Calculated properties

r²SCAN run on InGaPb2 (space group P4/nmm) finished: net magnetization = 0.00 μ_B/atom
Boltzmann equation in PET-MAD, on a structure that the potential relaxed and DFT didn't run on LuCuTeSe (space group P3m1), temperature: 300 finished: wave-like tunneling fraction of κ_L at room temperature from the Boltzmann transport equation with a machine learning potential = 1.90 %, relative contribution of four-phonon processes to the scattering of heat-carrying modes at room temperature, from the Boltzmann transport equation with a machine-learned potential = 9.2 %, phonon mean free path at 50% cumulative lattice thermal conductivity at room temperature (BTE, machine-learning potential) = 62.6 nm, aa component of the lattice thermal conductivity tensor at room temperature (phonon Boltzmann equation, ML interatomic potential) = 4.20 W/(m K), lattice thermal conductivity κ_b at room temperature from BTE calculations with an ML potential = 4.20 W/(m K), lattice thermal conductivity along the c axis at room temperature (BTE, MLIP) = 2.80 W/(m K)
r²SCAN+U run on Cu4Co3AlO8 (space group P63/mmc) finished: cell volume per atom = 9.9 Å^3/atom
r²SCAN run on ordered Sr₀.₅Ca₀.₅O₂ (space group C2/m) finished: cell volume per atom = 13.0 Å^3/atom
r²SCAN run on Pb₂₅Mg₇Se₈S₂₄ (space group R3m) finished: electronic part of the relative permittivity (ε_el) = 11.54
GGA-PBEsol run on Sc6SeS4 (space group C2/m) finished: formation enthalpy = -1.78 eV atom⁻¹
Boltzmann equation in PET-MAD, on a structure that the potential relaxed and DFT didn't, with Sb's mass set to 75 run on CuCdSi₃Sb₅ (space group P1), temperature: 300, mass of: Sb, mass: 75.0 finished: relative coherence contribution to the lattice thermal conductivity at room temperature (BTE, machine-learned potential, mass of one element modified) = 0.81 %, relative contribution of four-phonon processes to the scattering of heat-carrying modes at room temperature, from the Boltzmann transport equation with a machine-learned potential and one element's atomic mass modified = 9.4 %, κ-weighted median phonon MFP at room temperature with mass substitution on one element (Boltzmann transport, ML force field) = 249.5 nm, phonon BTE thermal conductivity in the a direction at room temperature from an ML potential with a modified mass for one atomic species = 8.06 W/(m K), κ_L along b at room temperature (BTE, MLIP, one element's mass modified) = 7.91 W/(m K), c-axis lattice thermal conductivity κ_l at room temperature from Boltzmann transport with a machine-learning force field (MLFF) and a modified mass for one atomic species = 7.53 W/(m K)
GGA-PBEsol run on ScNb₅C₆ (space group C2/m) finished: crystal density = 7.25 g/cc, decomposition energy ΔE_d (compound minus competing phases) = -9 meV/atom, density of states at the Fermi energy = 0.30 per eV per atom
r²SCAN run on SrN₂ (space group I4/mmm) finished: largest local moment = 0.27 μB, μ_0M = 0.00 T, magnitude of the spin polarization at the Fermi level = 0.00 %, energetic preference for ferromagnetism over the lowest-lying alternative ordering = -65 meV per magnetic atom
r²SCAN, from the optical spectrum run on BiGaO2 (space group R-3m) finished: intraband plasma energy ħω_p = 7.28 eV
r²SCAN run on Ti₄Ta₃N₈ (space group P4₃32) finished: cell volume per atom = 10.4 Å^3/atom
r²SCAN+rVV10 run on PbCdSiS4 (space group Pnma) finished: formation enthalpy = -0.76 eV atom⁻¹
HSE06 run on Cu₄Si₅S₈ (space group I4̄) finished: theoretical band-gap energy = 2.82 eV
r²SCAN run on Mg₃Hf₂N₄ (space group R3̄m) finished: ratio of the two largest principal plasma energies (smaller/larger) = 1, integrated solar absorptance A_sol of an optically flat surface = 67 %, visible light transmittance of a film 10 nm thick = 80 %, −Re(ε)/Im(ε) at a wavelength of 633 nm = 0.00, power reflection coefficient at 633 nm = 19 %, reflectance contrast between polarisations at 633 nm = 5 points
r²SCAN+rVV10 run on Ti₂ZnO (space group P6₃/mmc) finished: cell volume per atom = 12.7 Å^3/atom
r²SCAN+U run on Zn₅Ni₂O₉(001) surface (space group I4₁/acd), non-spin-polarized finished: surface energy γ = 0.98 J m-2